| Compound | Symmetry | Method | Remark | Top optical phonon [cm-1] |
|---|---|---|---|---|
| SrZrAl2Ge2 (strontium zirconium aluminum germanide) | Imm2, orthorhombic | PET-OMAD-S (machine-learned potential) | without LO-TO splitting | 435 |
| intermetallic Fe3Ni2 | C2/m, monoclinic | EAM (force field) | without LO-TO splitting | 426 |